{"compound": "TiN(100) (bare) versus OH-terminated a-SiO₂ at 4.1 per nm²", "system": "initial uptake of MoO2Br2 after the inhibitor aniline (100 Pa; a full layer wherever it stays), precursor partial pressure 10 Pa", "method": "transition-state theory on r2SCAN+rVV10 (no better than guessing on published processes)", "remark": "this method missed its lab check on sticking probabilities; first steps on ideal surfaces, not a film's selectivity; one patch of a glass that a learned potential made; the limits are for a further step that takes 1 s or no time; the slab has a lower form; this approach missed its lab check on selectivity; uptake on TiN(100) is rough", "lower limit of log10 of the uptake rate on TiN(100) over that on SiO2 (250 °C)": -8.5, "lower limit of log10 of the uptake rate on TiN(100) over that on SiO2 (400 °C)": -6.6, "lower limit of log10 of the uptake rate on TiN(100) over that on SiO2 (550 °C)": -5.3, "upper limit of log10 of the uptake rate on TiN(100) over that on SiO2 (250 °C)": -6.0, "upper limit of log10 of the uptake rate on TiN(100) over that on SiO2 (400 °C)": -4.6, "upper limit of log10 of the uptake rate on TiN(100) over that on SiO2 (550 °C)": -3.8}